DFT results

Task: estimate the r²SCAN result for MgPdGa (space group I4mm).
Answer: cell volume per atom 15.8 Å3/atom

Q: What does PET-MAD-S 1.6 (machine-learned potential) give for ordered CuAlSTe0.25Se0.75 (space group Pm, no. 6)?
A: The cell volume per atom is 20.6 Å3/atom.

Q: What does PET-OMat-S (machine-learned potential) give for Cd6NiPtAu4 (space group I4/mmm)?
A: The cell volume per atom is 18.4 Å3/atom.

Q: What does rVV10 give for Pd4Se2Te3S3 (space group P1)?
A: The cell volume per atom is 22.1 Å3/atom.

Task: estimate the PET-MAD-S 1.6 (machine-learned potential) result for La3YO6 (space group Cm, no. 8).
Answer: cell volume per atom 15.6 Å3/atom

Q: What does MACE-MPA-0 (machine-learned potential) give for V4FeCo3Pt2Ni6 (space group C2)?
A: The cell volume per atom is 12.1 Å3/atom.

Task: estimate the r²SCAN+rVV10 result for LaCrAs2 (space group R-3m, no. 166).
Answer: cell volume per atom 21.9 Å3/atom

Task: estimate the r²SCAN result for BiSbIn2O6 (space group R3, no. 146).
Answer: cell volume per atom 15.0 Å3/atom